DFT results

SrCa3Sn2O8 in Pm
functional: HSE
transverse speed of sound in a polycrystal: 3.601 km/s
elastic Debye temperature: 502.3 K

ordered Al₂Hf₀.₅Zr₀.₅N₂ in P2/m, no. 10
functional: rVV10
transverse speed of sound in a polycrystal: 4.160 km/s
elastic Debye temperature: 601.5 K

Al₈Ni₃Pt in Pm3̄m, no. 221
functional: GGA-PBEsol
transverse speed of sound in a polycrystal: 3.211 km/s
elastic Debye temperature: 429.4 K

In₂Ti₂ZnZr in I4/mmm, no. 139
functional: PET-OMat-S (machine-learned potential)
transverse speed of sound in a polycrystal: 2.475 km/s
elastic Debye temperature: 308.3 K

AuPd₂ in Immm, no. 71
functional: r²SCAN
transverse speed of sound in a polycrystal: 1.565 km/s
elastic Debye temperature: 210.2 K

Br₄Cl₂InLiNa₂ in P1, no. 1
functional: PET-MAD-S 1.6 (machine-learned potential)
transverse speed of sound in a polycrystal: 1.548 km/s
elastic Debye temperature: 169.1 K

ordered Ba₀.₈₇₅Sr₀.₁₂₅O in P6̄m2, no. 187
functional: rigid-ion Morse (force field)
transverse speed of sound in a polycrystal: 2.138 km/s
elastic Debye temperature: 259.9 K

GaIrS in Pmn2₁, no. 31
functional: GGA-PBEsol
transverse speed of sound in a polycrystal: 2.974 km/s
elastic Debye temperature: 390.7 K

Ni8AgAu in P2/m
functional: EAM (force field)
transverse speed of sound in a polycrystal: 2.128 km/s
elastic Debye temperature: 307.3 K

FeCo4Al3 in P4/mmm
functional: GGA-PBEsol
transverse speed of sound in a polycrystal: 4.006 km/s
elastic Debye temperature: 592.3 K

Al₄AsIn₂P₅ in P3m1, no. 156
functional: GGA-PBEsol
transverse speed of sound in a polycrystal: 3.341 km/s
elastic Debye temperature: 392.9 K

AsAuO₂ in P2₁/m, no. 11
functional: GGA-PBEsol
transverse speed of sound in a polycrystal: 1.399 km/s
elastic Debye temperature: 191.2 K

Ag₅Ti₃ in Amm2, no. 38
functional: EAM (force field)
transverse speed of sound in a polycrystal: 2.007 km/s
elastic Debye temperature: 259.2 K

ordered RbLiTe₀.₇₅Se₀.₂₅ in I4mm, no. 107
functional: PET-OMat-S (machine-learned potential)
transverse speed of sound in a polycrystal: 1.740 km/s
elastic Debye temperature: 181.6 K

ordered PrMn₂Si₁.₅Ge₀.₅ in Amm2, no. 38
functional: MACE-MPA-0 (machine-learned potential)
transverse speed of sound in a polycrystal: 3.122 km/s
elastic Debye temperature: 397.7 K

ordered Sn₀.₅Ge₀.₂₅Si₀.₂₅ in Pmm2, no. 25
functional: GGA-PBEsol
transverse speed of sound in a polycrystal: 2.487 km/s
elastic Debye temperature: 272.2 K